compound & space group & case & theory & remark & result \\
\hline
NaLa(CO$_3$)$_2$ (112) & Pmc2$_1$ & - & r2SCAN & - & surface energy per unit area 0.66 J m⁻² \\
ErAgSn (10-12) & P6$_3$mc & - & RPBE & on the Sn side of (10−12), with the saddle 0.49 eV below the gas & dissociative adsorption barrier of gas-phase H$_2$O (RPBE) 0.00 eV \\
LiBi & P4/mmm & - & r2SCAN+rVV10 & - & magnetic moment 0.00 Bohr magnetons per atom \\
Sm$_2$(CN$_2$)$_3$ & C2/m & - & the study of doping limits (r2SCAN, against HSE06's band edges) & - & E$_{CBM}$ − E$_{pin}$ for n-type doping -0.40 eV; Fermi-level limit for hole doping, measured upward from the top of the valence band 1.25 eV \\
Bi$_2$OF$_4$ & C2/c & - & r2SCAN+rVV10 & - & density 8.84 g/cm3; signed distance to the hull of all other phases (positive above) -5 meV atom⁻¹; energy of cohesion 4.01 eV/atom \\
Hg7Cd8PtTe8S8 & P1 & - & HSE06 & - & theoretical band gap 0.29 eV \\
MgHgZn$_2$Se$_4$ & I-4 & neutral Se-site vacancy & r2SCAN+rVV10 & - & M$_{tot}$(with vacancy) − M$_{tot}$(pristine) 0.00 μB \\
ZrCu$_2$Al$_5$ & I4/mmm & - & r2SCAN & - & magnetic moment 0.00 Bohr magnetons per atom \\